{"formula": "TaPdIn intermetallic", "sg": "F-43m", "xc": "HSE06", "computed minimum direct band gap [eV]": 0.64}
{"formula": "gadolinium platinum germanide (GdPt2Ge2)", "sg": "C2/m", "xc": "r²SCAN", "shear modulus of elasticity [GPa]": 29, "modulus of elasticity [GPa]": 81}
{"formula": "FePt(CN)2", "sg": "R-3m", "xc": "r²SCAN", "D_calc [g cm⁻³]": 7.29, "decomposition energy ΔEd (compound minus competing phases) [meV per atom]": 340, "energy of cohesion [eV/atom]": 5.64, "electronic density of states at the Fermi level N(EF) [per eV per atom]": 0.28}
{"formula": "Ti2NbMo intermetallic", "sg": "Fm-3m", "xc": "r²SCAN", "net spin moment [Bohr magnetons per atom]": 0.00}
{"formula": "tungsten oxide (WO3)", "sg": "Ibam", "xc": "HSE06", "computed minimum direct band gap [eV]": 2.45, "experiment": "WO3 (P21/c): smallest direct gap 3.5 eV (direct optical gap, photoelectrochemical)"}
{"formula": "lanthanum bismuth telluride (LaBiTe3)", "sg": "C2/m", "xc": "r2SCAN+rVV10", "net spin moment [Bohr magnetons per atom]": 0.00}
{"formula": "Bi3O4Br2", "sg": "Cmmm", "case": "no spin", "xc": "r2SCAN+rVV10", "cell volume per atom [Å^3/atom]": 18.4}
{"formula": "PbBrCl", "sg": "Pnma", "xc": "r2SCAN+rVV10", "D_calc [g cm⁻³]": 6.58, "decomposition energy ΔEd (compound minus competing phases) [meV per atom]": -18, "energy of cohesion [eV/atom]": 3.24}
{"formula": "PbHgF4", "sg": "P4/mmm", "xc": "r2SCAN+rVV10", "D_calc [g cm⁻³]": 8.70, "energy of cohesion [eV/atom]": 3.35}
{"formula": "cesium thallium aluminum hydride (Cs2TlAlH6)", "sg": "Fm-3m", "xc": "r²SCAN", "optical dielectric constant calculated with r2SCAN": 5.27}
{"formula": "ScHfSi", "sg": "I4/mmm", "xc": "GGA-PBE", "enthalpy of formation [eV/atom]": -0.57}
{"formula": "NbMoSe2I2", "sg": "Imm2", "xc": "r2SCAN+rVV10", "computed minimum direct band gap [eV]": 0.70}
{"formula": "calcium aluminum oxide (CaAl2O4)", "sg": "P2/c", "xc": "r²SCAN", "D_calc [g cm⁻³]": 3.45, "decomposition energy ΔEd (compound minus competing phases) [meV per atom]": 35, "energy of cohesion [eV/atom]": 6.24, "experiment": "CaAl2O4 (P21/c): density 2.98 g/cm³ (printed as relative density)"}
{"formula": "GdNi4Cd intermetallic", "sg": "F-43m", "xc": "r²SCAN", "net spin moment [Bohr magnetons per atom]": 1.04}
{"formula": "Tl2PtBr4", "sg": "P4/mmm", "xc": "HSE06", "computed minimum direct band gap [eV]": 2.60}
{"formula": "Zr3Ti2PtSn3 intermetallic", "sg": "P63/mcm", "xc": "r²SCAN", "cell volume per atom [Å^3/atom]": 20.6}
{"formula": "Tb3ONSe2", "sg": "C2/m", "xc": "r2SCANh", "enthalpy of formation [eV/atom]": -2.62}
{"formula": "sodium copper iron oxide (Na2CuFe2O6)", "sg": "P1", "xc": "r²SCAN", "maximum atomic magnetic moment μ_max [μB]": 3.75, "Js [T]": 0.00, "E(lowest non-FM order) − E(FM) [meV per magnetic atom]": -54}
{"formula": "TiCo4Be2Si", "sg": "I4/mmm", "xc": "r²SCAN", "cell volume per atom [Å^3/atom]": 10.0}
{"formula": "CeScPSe", "sg": "R3m", "xc": "GGA-PBE", "net spin moment [Bohr magnetons per atom]": 0.00}
{"formula": "Cs2Te", "sg": "Fm-3m", "xc": "r²SCAN", "D_calc [g cm⁻³]": 3.63, "decomposition energy ΔEd (compound minus competing phases) [meV per atom]": -167, "experiment": "Cs2Te (Pnma): density 4.3 g/cm³ (pycnometric)"}
{"formula": "LiAlH4", "sg": "P21/c", "xc": "r²SCAN", "computed minimum direct band gap [eV]": 4.90}
{"formula": "AgHCl3", "sg": "Pnma", "case": "bands: r2scan", "xc": "constrained RPA (on r2SCAN's bands without spin)", "cRPA Hubbard U for the frontier d bands [eV]": 2.1, "correlation strength U/W of the frontier d bands from constrained RPA": 1.19, "energy needed to transfer an electron from one ion to another, normalized by its orbitals' broadening from hopping": 1.30}
{"formula": "chromium titanium nitride (CrTi3N4)", "sg": "Pm-3m", "xc": "GGA-PBE", "maximum atomic magnetic moment μ_max [μB]": 2.02, "Js [T]": 0.35, "Fermi-level spin polarization magnitude [%]": 4, "E(lowest non-FM order) − E(FM) [meV per magnetic atom]": 79}
{"formula": "HgSiO3", "sg": "Pnma", "xc": "r²SCAN", "D_calc [g cm⁻³]": 5.99, "energy of cohesion [eV/atom]": 4.63}
{"formula": "cryolite-type Na3ScCl6", "xc": "r2SCAN+rVV10", "D_calc [g cm⁻³]": 2.37, "decomposition energy ΔEd (compound minus competing phases) [meV per atom]": -5, "energy of cohesion [eV/atom]": 3.85}
{"formula": "potassium silver palladium iodide (KAgPdI6)", "sg": "P-31c", "xc": "r2SCAN+rVV10", "cell volume per atom [Å^3/atom]": 35.4}
{"formula": "potassium sodium uranium oxide (KNa3U4O12)", "sg": "Im-3", "xc": "r2SCAN+U", "computed band gap [eV]": 2.44}
{"formula": "manganese oxide (MnO)", "sg": "R-3m", "xc": "r2SCAN+U", "D_calc [g cm⁻³]": 5.35, "decomposition energy ΔEd (compound minus competing phases) [meV per atom]": 45, "experiment": "MnO (rock salt, Fm-3m): density 5.365 g/cm³ (298 K, X-ray)"}
{"formula": "LiMn4Ga8", "sg": "I4/mmm", "xc": "r²SCAN", "computed band gap [eV]": 0.00}
{"formula": "mercury selenide (HgSe)", "sg": "I41/acd", "xc": "r2SCAN+rVV10", "enthalpy of formation [eV/atom]": -0.19, "experiment": "HgSe (F-43m): formation enthalpy -10.4 kcal/mol, or -0.225 eV/atom (298 K)"}
{"formula": "beta-Ca2SiO4", "sg": "P21/c", "xc": "r²SCAN", "optical dielectric constant calculated with r2SCAN": 3.09}